Compound & Symmetry & System & Method & Result \\
\hline
NaCu2VTe4 & P-42m & - & HSE & density 4.388 g/cm³; average nearest-neighbor distance ⟨d$_{NN}$⟩ 2.607 Å; lattice constant a 5.941 Å; c-axis lattice parameter 7.627 Å; mean distance d$_{avg}$ of the 3 nearest atoms from the Te site 2.554 Å \\
Cr4Al11 & P-1 & +3.6% uniaxial strain along [100], other dimensions held & GGA-PBEsol & density of states within about 0.4 eV of the Fermi energy 0.559 states/eV per atom; spin polarisation in the vicinity of the Fermi level -26.12 %; largest single-site spin moment (m$_{max}$) 1.663 Bohr magnetons; strain energy E$_s$ 11.45 meV atom⁻¹; σ (uniaxial, tension positive) 7.049 GPa \\
CO$_2$ (carbon dioxide) & #136 & at 1 GPa & PBEsol+D3(BJ) & computed minimum direct band gap 7.780 eV \\
CaO$_6$Cl$_2$ & #15 & - & HSE & computed band-gap energy 6.7 eV \\
InGa$_3$Al$_4$P$_8$ & #160 & - & HSE & computed band-gap energy 1.9 eV \\
MgV$_2$O$_4$ & #141 & - & PBEsol+SOC & net magnetic moment μ 0.0 Bohr magnetons per atom \\
orthorhombic nickel monosilicide & #62 & +2.25% shear strain between [001] and [010] & HSE & density of states within about 0.2 eV of the Fermi energy 0.187 states/eV per atom \\
LaAuCdAs$_2$ & #156 & - & DFT-LDA & mean atomic volume 23 Å³ per atom \\